formula; case; theory; remark; core-level Si 2p3/2 binding energy (from the vacuum level of the adsorbate-free surface, calibrated to one measured line) [eV]; core-level Si 2p3/2 binding-energy shift (relative to the substrate's own line) [eV]
bare β-Si3N4(0001); "surface Si atom (bonded to 3 N, and to S of the adsorbate; 0.3 Å below the adsorbate-free surface's top heavy atom) beside reacted EtSH (split into C2H5S (on N and Si) and H (on Si)), coverage 0.67 per nm²"; HSE06 ΔSCF on r2SCAN+rVV10 geometries; "its lab check passed, but had no case like this; the surface is metastable, as it has a lower form; other products may be lower"; 106.99; 0.18
CH3-functionalized a-SiO2 with 4.1 Si-CH3 sites per nm²; "surface Si atom (bonded to 3 O, and to O of the adsorbate; 2.0 Å below the adsorbate-free surface's top heavy atom) beside reacted HCOOH (turned into C2H5O2 (with CH3 from the slab, on Si)), coverage = 0.69/nm2"; HSE06 ΔSCF on r2SCAN+rVV10 geometries; "its lab check passed, but had no case like this; one small patch, and a learned potential made the glass; other products may be lower"; 108.03; -0.07